formula & case & theory & Si-Cl distance at the transition state (a bond that the reaction forms) [Å] & scissile Ge–Cl bond length in the transition structure [Å] & scissile Ge–Si bond length in the transition structure [Å] \\
\hline
Si(111), with one H on each top Si atom & etch step (*Si)GeCl3 → *SiCl + GeCl2(g) (GeCl2 leaving), 1.15 nm² cell & r2SCAN+rVV10 & 2.62 & 2.35 & 2.64 \\